vdW-DF-C09 run on MoCr3Al2C2 in P3m1, no. 156, biaxially strained by +1% in the (10-10) plane, cell otherwise fixed finished: calculated band gap = 0.0 eV
r2SCAN+D3(BJ)-ATM run on C6Cl6 in P21/c, no. 14 finished: hole mass (harmonic mean over directions) = 1.599 m_e